compound; symmetry; system; functional; remark; result
La2W3O12 (lanthanum(III) tungstate); C2/c; (010) face, 4 O termination above 2 O; DFT (r2SCAN); -; surface energy γ 0.48 J m-2
Sr2Sc2(B2O5)(BO3)2; P-1; N on O's site, site 1a at 0 0 0; r2SCAN with HSE06 band edges; further charges may be stable; "charge-state transition level (−/0) referenced to the VBM 2.61 eV; charge-state transition level (−/0) under the CBM 3.85 eV"